First-principles data

Al₃CuCo₂Zr₃ (P-62m)
functional: r2SCAN
mean Co spin moment together with the spin it induces in its surroundings: 0.66 Bohr magnetons

Ge₄SeS₃ (Pm)
functional: HSE06+SOC
Seebeck coeff. (intrinsic, 3rd most conductive direction, 600 K): 85 μV/K

RbCl₂F₈ (C2/m)
functional: HSE06
calculated energy band gap: 0.69 eV

PdTe4 (Pmna)
functional: r²SCAN+rVV10
elastic tensor component C13: 43.2 GPa
elastic tensor component C33: 88.9 GPa

SrAgAuGa2 (Imm2)
functional: r2SCAN
quadrupole asymmetry parameter for silver: 0.39

CaZnFeAs₂O₁₀ (P-1)
functional: r²SCAN+U
density of states effective mass for electrons: 22 m₀
effective density of states in the conduction band at 300 K: 2.6e+21 cm⁻³
energy distance to the next-lowest conduction band with the same spin orientation: 1.01 eV
effective mass (holes): 2.6 m₀
mdh*: 6.7 m₀
effective DOS Nv (T = 300 K): 4.4e+20 cm⁻³

AuCo₈Zr₃ (P3m1)
functional: r2SCAN
gold electric field gradient (Vzz): -0.51 ×10²¹ V/m²
quadrupole asymmetry parameter for gold: 0.00
size of the Au NMR quadrupolar coupling CQ: 6.81 MHz
highest nuclear quadrupole resonance frequency of gold: 3.40 MHz

SnMgBa₂S₅ (Cmc2₁)
functional: r²SCAN+rVV10
rms displacement u_rms of Ba along [100] at T = 298 K: 0.091 Å
root-mean-square displacement of barium atoms along b at 298 K: 0.118 Å
u_rms of Ba along c at 298 K: 0.104 Å
rms displacement u_rms of Mg along [100] at T = 298 K: 0.120 Å
root-mean-square displacement of magnesium atoms along b at 298 K: 0.117 Å
u_rms of Mg along c at 298 K: 0.120 Å

Fe₃Mo₂B₂ (Cmmm)
functional: r²SCAN+SOC
orbital moment per Mo atom (M ∥ a): 0.005 Bohr magnetons

Ta₂Sr₄O₉ (P6₃/m), W incorporated on the Ta sublattice
functional: r²SCAN with HSE06 band edges
transition level ε(2-/3-) measured from the VBM: 5.68 eV
transition level ε(2-/3-) measured down from the CBM: 0.21 eV

Y2CoRhAl (Imm2)
functional: r2SCAN
remark: The state that began with all its spins parallel has lost its moments, and lies 25 meV per spin above this order in r2SCAN, which is far less than parallel spins do in the model. So its spins don't follow the model, and none of these values can be relied on
mean spins by Hirshfeld partitioning (Co): 0.95 μB

NiMg₂CaBa (P4/mmm)
functional: r2SCAN
barium electric field gradient (Vzz): -2.46 ×10²¹ V/m²
quadrupole asymmetry parameter for barium: 0.00
size of the Ba NMR quadrupolar coupling CQ: 14.0 MHz
highest nuclear quadrupole resonance frequency of barium: 7.02 MHz

Ba8NiPdAu2 (P2/m)
functional: r2SCAN
gold electric field gradient (Vzz): 8.15 ×10²¹ V/m²
quadrupole asymmetry parameter for gold: 0.53
size of the Au NMR quadrupolar coupling CQ: 108 MHz
highest nuclear quadrupole resonance frequency of gold: 56.3 MHz

AuBaI₆ (P-1)
functional: r²SCAN+rVV10
gold electric field gradient (Vzz): 10.2 ×10²¹ V/m²
quadrupole asymmetry parameter for gold: 0.45

Sn₄IrRh₂ (C2/m)
functional: r2SCAN
iridium electric field gradient (Vzz): 12.1 ×10²¹ V/m²
quadrupole asymmetry parameter for iridium: 0.22
size of the Ir NMR quadrupolar coupling CQ: 239 MHz
highest nuclear quadrupole resonance frequency of iridium: 120 MHz

a-SbSe₃
functional: r²SCAN with HSE06's shift
calculated optical band gap (Tauc): 1.456 eV
optical constant n at 1550 nm: 2.925

AuTi4N3 (P63/mmc), 197Au Mössbauer spectrum
functional: r2SCAN
QS(Au): -3.55 mm/s
gold electric field gradient (Vzz): -33.5 ×10²¹ V/m²
quadrupole asymmetry parameter for gold: 0.00

CuInO₅P (Pnma), at 600 K
functional: r2SCAN
phonon thermal conductivity (κph): 2.4 W/m-K
κ_lat without phonon-isotope scattering: 2.4 W/m-K
phonon thermal conductivity κph in grains of size 100 nm: 2.0 W/m-K
lattice thermal diffusivity (D_lat): 0.76 mm²/s
mode-heat-capacity-weighted average anharmonic linewidth as a percentage of frequency: 4.3

C₁₄H₈ClCuN₄ (P2/c)
functional: r²SCAN+rVV10 shifted to the HSE06 gap
direct absorption coefficient at 589 nm: 4.3 per μm

α-quartz GeO2 (P3121), Al on Ge's site next to interstitial H
functional: PBE0
remark: the host may rearrange around Al_Ge–H_i(-2); at or just beyond a band edge in HSE06
transition level ε(0/2-) measured from the VBM: 6.02 eV
transition level ε(0/2-) measured down from the CBM: 0.28 eV

Ti₃UBa₄O₁₂ (I4/mmm)
functional: r²SCAN+U shifted to the HSE06 gap
optical absorption edge at 10 μm⁻¹ (direct transitions only): 2.10 eV

AlCo₂Zr₂ (P4/mbm)
functional: r2SCAN
antiferromagnetic ordering temperature: 350 K
mean-field critical temperature: 683 K
Weiss constant θ: 298 K

WMnCaSrO₆ (F-43m)
functional: r²SCAN+SOC
Mn orbital moment for magnetization along [1 −1 1]: 0.019 Bohr magnetons
O orbital moment for magnetization along [1 −1 1]: -0.002 Bohr magnetons
O orbital moment for magnetization along [110]: -0.002 Bohr magnetons

IrW₅Ta₆ (Immm), 193Ir Mössbauer spectroscopy
functional: r2SCAN
QS(Ir): 0.48 mm/s
iridium electric field gradient (Vzz): 3.08 ×10²¹ V/m²
quadrupole asymmetry parameter for iridium: 0.08

CoRhF6 (C2)
functional: r²SCAN+U shifted to the HSE06 gap
real refractive index (589 nm): 0.89

Sm3NiSi2 (Pnma)
functional: r2SCAN
E above hull: 0.0 meV per atom

AuPtPd (P3m1), 197Au Mössbauer spectroscopy
functional: r2SCAN
QS(Au): -0.07 mm/s
gold electric field gradient (Vzz): -0.63 ×10²¹ V/m²
quadrupole asymmetry parameter for gold: 0.00

Rb₈I₃Cl₄ (C2/m)
functional: r²SCAN+rVV10
calculated smallest direct band-gap energy Eg,dir: 0.67 eV
calculated band gap including spin-orbit coupling: 0.43 eV

Mn₃GeO₆ (R3)
functional: r2SCAN
Weiss constant θ: -266 K

AlKP₄O₁₂ (C2/m), at 600 K
functional: r2SCAN
ω at 50% κph accumulation (100 nm grains): 134 cm-1
ω at 90% κph accumulation (100 nm grains): 721 cm-1

Ba8Al10O5(BO3)12 (P-1), La on Ba's site, site 2i at 0.3 0.93 0.85, in the growth that favours it most
functional: r²SCAN with HSE06 band edges
remark: further charges may be stable
midgap formation energy: -0.38 eV

Mg₄Te₃Se (R3m)
functional: r²SCAN+rVV10
u_rms of Mg along c at 298 K: 0.142 Å
rms thermal displacement of Mg atoms normal to the c axis at 298 K: 0.141 Å
u_rms of Te along c at 298 K: 0.133 Å
rms thermal displacement of Te atoms normal to the c axis at 298 K: 0.134 Å
u_rms of Se along c at 298 K: 0.126 Å
rms thermal displacement of Se atoms normal to the c axis at 298 K: 0.121 Å